TiTaC₂ [No. 123], neutral Ti monovacancy (VTi), μ_Ti at the Ti-rich limit by DFT (r2SCAN) → formation energy of the unrelaxed defect 6.66 eV, total moment difference (final − initial) 0.0 Bohr magnetons
(0001) ordered W₀.₇₅Mo₀.₂₅S₂ surface [No. 187], S termination above W, S, S and Mo, from the bulk band edges by r2SCAN+rVV10 → CBM depth below vacuum 4.4 eV
Co₀.₂₅₄Al₀.₇₄₆ [No. 225], random alloy by DFT (r2SCAN) (remark: The cell didn't keep the structure that is given, since its atoms moved up to 2.0 Å from their sites and it was strained by 9%, so its values are those of a distorted form) → average Co–Co bond length 3.21 Å, mean Co–Al bond distance in the given structure 2.77 Å, average Al–Al bond length 3.15 Å
(021) ZnPt₂AuO₆ surface [No. 65], 2 O termination above O by DFT (r2SCAN) → workfunction 6.2 eV
YScSe₃ [No. 12], Y monovacancy (VY) by r2SCAN+rVV10 with HSE06 band edges (remark: further charges may be stable) → (+/-) transition level above the valence band 0.35 eV, (+/-) transition level below the conduction band 1.09 eV, (-/3-) transition level above the valence band 0.76 eV, (-/3-) transition level below the conduction band 0.68 eV
LiNb₆Cl₁₉ [No. 51], interstitial H atom (Hᵢ) by hybrid DFT (HSE06) → (+/0) donor level above the valence band 0.90 eV, (+/0) donor level below the conduction band 0.78 eV
zinc telluride, migration of the Sb interstitial, zinc-blende, q=+1 by hybrid DFT (HSE06) (remark: this method missed its lab check) → migration energy for three-dimensional diffusion 0.67 eV
normal spinel Mg2TiO4 [Fd-3m], interstitial H by hybrid DFT (HSE06) (remark: further charges may be stable) → (+/-) transition level above the valence band 4.41 eV, (+/-) transition level below the conduction band 1.89 eV
(310) GaMoO₄ surface [No. 109], 2 O termination above 2 O, GaMo and 2 O and, on the other side, 2 O termination above GaMo by r2SCAN+U → average surface formation energy 0.97 J/m², occupied surface-state level above the bulk VBM 0.80 eV, mean direction-averaged surface stress (tensile positive) 2.0 N/m
BiSb3Te6 [Cm], interstitial Sb by r2SCAN+rVV10 with HSE06 band edges (remark: further charges may be stable) → number of unpaired electrons (q = +3) 0.00, number of unpaired electrons (q = 0) 1
(100) Sr₄MgFe₃O₁₂ surface [No. 229], MgFe₃O₈ termination above O by DFT (r2SCAN) → workfunction 6.3 eV
ordered Hf₀.₅Zr₀.₅O₂ [No. 7], complex of La substituting for Zr and Sc substituting for Hf (LaZr–ScHf), ordered alloy structure by hybrid DFT (HSE06) (remark: the host may rearrange around La_Zr–Sc_Hf(+1); the host may rearrange around La_Zr(+1)) → association energy for La_Zr (q = +1) + Sc_Hf (q = 0) → (La_Zr-Sc_Hf) (q = +1) (positive = bound) 1.14 eV